{"compound": "4H-SiC", "space_group": "P63mc", "system": "Cl on C's site next to Ga on Si's site, 4H polytype, charge -1, spin 1/2, on the hexagonal site of C and the hexagonal site of Si, about C1 symmetry, nucleus: Cl with 2 Si at 2.15 to 2.45 Å and 1 Ga at 2.32 Å, part of the defect, 2.45 Å from the atom with the most spin", "method": "DD-PBE0 on HSE06 geometries", "eQV_zz/h for ³⁵Cl [MHz]": -17.5, "∫(ρ↑ − ρ↓) dV over the atom's Voronoi cell [electrons]": 0.019}